| Compound | Symmetry | System | Functional | Result |
|---|---|---|---|---|
| Ti3Ir2NiGa3 | P-62m, #189 | - | DFT-r2SCAN | elastic stiffness c33 279.9 GPa; elastic stiffness c44 104.5 GPa; isotropic Poisson ratio (VRH) 0.282; longitudinal wave velocity of the polycrystalline aggregate 5.603 km s⁻¹; polycrystalline shear wave velocity 3.089 km s⁻¹; Debye temperature from elastic constants 419.9 K |
| CrSbSe | P213 | - | DFT-PBEsol | average electron effective mass 0.44 m_0 |
| VNi5In | P4/mmm, #123 | neutral indium-on-vanadium antisite defect, supercell size: 28 atoms, reference: pure elements | PET-OMat-S (machine-learned potential) | E_f 1.38 eV |
| Sc4Pt3Ga | R-3m | (11-20) surface, 4.6 Å film | DFT-r2SCAN | mean nearest-neighbor separation 2.666 angstrom; film thickness measured between the outermost atomic centers 2.498 angstrom; shortest interatomic distance 2.614 angstrom |